Computed values

crystal	symmetry	system	theory	remark	γ_surf [J/m^2]
NiAgCu₅	I4mm, no. 107	(100) surface, 3.9 Å slab	SevenNet-0 (machine-learned potential)	-	1.49
HgBiAs	R3m, no. 160	(112̄0) surface, 10.0 Å slab	SG4	doubtful: it includes the strain energy of another functional's geometry	0.38
In3AlP4	R-3m	(11-20) surface, 3.8 Å film	HSE06	doubtful: it includes the strain energy of another functional's geometry	0.45
YRh2Sn	I4/mmm	(100) surface, 4.5 Å film	HSE06	doubtful: it includes the strain energy of another functional's geometry	1.09
Ruddlesden–Popper K₂NiF₄	-	(001) surface, 13.0 Å slab	PET-OMat-S (machine-learned potential)	not the ground state	0.19
CuGe₂As₃	Cc, no. 9	(010) surface, 11.9 Å slab	PBEsol	-	0.73
GaTaO₄	I4₁md, no. 109	(100) surface, 9.8 Å slab	PBEsol	-	1.08
Sc5GeTe5	C2/m	(100) surface, 6.0 Å film	PET-MAD-S 1.6 (machine-learned potential)	-	0.96
Hf₅Pd₃	P4/mmm, no. 123	(110) surface, 6.9 Å slab	r²SCAN	-	1.89
ordered Sr₀.₈Ca₀.₂O	I4/m, no. 87	(001) surface, 10.1 Å slab	N12-SX	doubtful: it includes the strain energy of another functional's geometry	0.56
In2GaAl2As5	Imm2	(010) surface, 8.3 Å film	PET-OMAD-S (machine-learned potential)	-	0.63
Cs₂AuMnBr₆	I4/mmm, no. 139	(100) surface, 7.7 Å slab	r2SCAN+rVV10	doubtful: it includes the strain energy of another functional's geometry	0.20
LaIr	P63/mmc	(10-10) surface, 15.4 Å film	PBEsol	-	1.04
Zr₄FeGa	P4/mcc, no. 124	(110) surface, 4.6 Å slab	r2SCAN+rVV10	-	1.94
Ni5Ge	Cmmm	(010) surface, 15.5 Å film	HISS	doubtful: it includes the strain energy of another functional's geometry	1.27
AuCu₃	Pmmm, no. 47	(110) surface, 6.4 Å slab	r²SCAN	-	1.28